First-principles data

compound & space group & system & theory & remark & γ$_{surf}$ [J m-2] \\
\hline
ZrAgAl & Cmcm & (001) surface, 10.8 Å film & EAM (force field) & - & 1.13 \\
InAlO$_3$ & Pnma, no. 62 & (100) slab, 10.5 Å thick film & r2SCAN meta-GGA & - & 1.62 \\
V$_2$WB$_6$ & P6/mmm, no. 191 & (10$\bar{1}$0) slab, 9.0 Å thick film & r2SCAN meta-GGA & - & 2.63 \\
PtS$_2$ & Fd$\bar{3}$m, no. 227 & (001) slab, 10.0 Å thick film & DFT-LDA & doubtful: it includes the strain energy of another functional's geometry & 0.98 \\
Au2Ga5 & C2/c & (001) surface, 9.8 Å film & GGA-PBEsol & - & 0.63 \\
Fe$_3$Al$_2$B$_2$ & Cmmm, no. 65 & (110) slab, 11.4 Å thick film & optB88-vdW & doubtful: it includes the strain energy of another functional's geometry & 2.98 \\
Ti$_4$MoCo$_3$ & P4/mmm, no. 123 & (110) slab, 4.3 Å thick film & EAM (force field) & - & 1.73 \\
RhCo2Ni & P4mm & (110) surface, 5.4 Å film & rMS-RPBEl & doubtful: it includes the strain energy of another functional's geometry & 2.25 \\
IrIn$_5$ & I4/mcm, no. 140 & (100) slab, 7.1 Å thick film & optB88-vdW & doubtful: it includes the strain energy of another functional's geometry & 0.66 \\
Mg$_5$LaAg$_4$ & P4/mmm, no. 123 & (110) slab, 9.3 Å thick film & PET-MAD-S 1.6 (machine-learned potential) & - & 0.87 \\
Ta$_4$W$_4$Mo$_3$ & C2/m, no. 12 & (100) slab, 14.3 Å thick film & DFT-LDA & doubtful: it includes the strain energy of another functional's geometry & 3.77 \\
EuPtGe & P2$_1$3, no. 198 & (001) slab, 12.9 Å thick film & HSE06 hybrid DFT & doubtful: it includes the strain energy of another functional's geometry & 1.16 \\